DFT results

DFT-r2SCAN run on Pd2Pt2Cu3 (space group C2/m) finished: theoretical Eg (with SOC) = 0.00 eV
DFT-r2SCAN run on SrC8 (space group Fddd) finished: CIE L* = 82, a* = 0.00, colour coordinate b* = 5, chroma in the CIE L*a*b* colour space = 5
DFT-r2SCAN run on Y6NiS5 (space group C2/m) finished: NN Y–Ni separation = 2.67 angstrom, NN Y–S separation = 2.78 angstrom
DFT-r2SCAN run on Ti6Co7 (space group R-3m) finished: Bader volume averaged over Ti sites = 11.7 Å³, Bader volume averaged over Co sites = 14.3 Å³
DFT-r2SCAN run on BaAg2In9 (space group P6/mmm) finished: ħω_p = 5.54 eV, Fermi-surface rms average of vF = 8.27 ×10⁵ m/s, ρλ = 14.0 ×10⁻¹⁶ Ω m², lowest plasma frequency ωp = 5.25 eV, maximum plasma frequency = 5.68 eV, resistivity scaling figure of merit ρλ for the best axis = 13.6 ×10⁻¹⁶ Ω m²
DFT-r2SCAN run on ScHfBi (space group I4/mmm) finished: Sc 3d projected DOS at the Fermi level (states/eV per Sc atom) = 1.41, Hf 5d projected DOS at the Fermi level (states/eV per Hf atom) = 1.14, Bi 6s projected DOS at the Fermi level (states/eV per Bi atom) = 0.007, Bi 6p projected DOS at the Fermi level (states/eV per Bi atom) = 0.080
DFT-r2SCAN run on Ba5Si2As (space group I4/mcm) finished: average Ba Bader charge = 1.09 e, average Si Bader charge = -1.65 e, average As Bader charge = -1.95 e
DFT-r2SCAN run on Tl3CeF7 (space group Cm) finished: average Tl Bader charge = 0.89 e, average Ce Bader charge = 2.62 e, average F Bader charge = -0.76 e
DFT-r2SCAN run on LaFeZr2N4 (space group Cmcm) finished: 4d orbital population per Zr atom (occupied states) = 2.2, mean energy of the filled zirconium 4d states measured from the Fermi level = -4.05 eV, 2p orbital population per N atom (occupied states) = 4.1, mean energy of the filled nitrogen 2p states measured from the Fermi level = -4.28 eV
DFT-r2SCAN run on Ta4NbIr5 (space group P4/mmm) finished: interband contribution to ε2 at 0.5 eV = 35, interband contribution to ε2 at 0.75 eV = 20, interband contribution to ε2 at 1 eV = 9.3, interband contribution to ε2 at 1.25 eV = 5.7, interband contribution to ε2 at 1.5 eV = 5.0, interband contribution to ε2 at 2 eV = 15
DFT-r2SCAN run on Ti2Ni3Ir3 (space group Pmmm) finished: bulk elastic modulus = 256 GPa
DFT-r2SCAN run on Zr4Ru7As6 (space group Im-3m) finished: wavelength of the dip in R(λ) = 620 nm, R at the reflectance dip = 47 %
r²SCAN+rVV10 run on Pd(SO4)2·2H2O (space group P2_1/c) finished: average volume per atom = 9.8 Å³ per atom
DFT-r2SCAN run on MgCdO2 (space group Cm) finished: bulk elastic modulus = 113 GPa
DFT-r2SCAN run on La3Mg4Ni4 (space group Immm) finished: bulk elastic modulus = 59 GPa
DFT-r2SCAN run on MoPt9Cu2 (space group P4/mmm) finished: ρλ along the worst axis = 15.3 ×10⁻¹⁶ Ω m²